compound	case	functional	remark	result
(101)-oriented alpha-cristobalite SiO2 with 4.9 Q3 Si-OH surface sites per nm²	band of the Si-O stretch of OH bonded to Si (mixed with the bend of OH bonded to Si; motion of the slab's own bonds; the lower in wavenumber of 2 such; 2 modes per cell) at the reacting site after the step Hf-O-H* + HfCl4 → Hf-O-HfCl3* + HCl (earlier: HfCl4 binds at O-H and loses Cl as HCl, then H2O replaces the grafted group's Cl with OH, releasing HCl (three times)), A_cell = 1.6 nm²	r2SCAN+rVV10	the product may have lower forms	mean internuclear distance r of the bonds taking part in the stretch 1.626 Å; bond-projected interatomic force constant in Cartesian coordinates 26.7 eV/Å²; weight of the assigned motion in the band 42 %
β-Si3N4(0001) with 6.0 NH2 and 6.0 NH per nm²	band of the C-H stretch of CH2 bonded to two C (the lower in wavenumber of 2 such; one mode per cell) at the reacting site after the step Ru(chd)(CO)3 → Ru(chd)(CO)2* + CO (chd = 1,3-cyclohexadiene), 1.5 nm² cell	rev-vdW-DF2	the product may have lower forms	mean internuclear distance r of the bonds taking part in the stretch 1.110 Å